According to HSE06, BaSrUNiO6 (F-43m) (remark: doubtful: the cell and its end members may not have kept one structure) has a formation energy referenced to the Fm-3m phases of Ba2UNiO6 and Sr2UNiO6 of 4.338 meV atom⁻¹.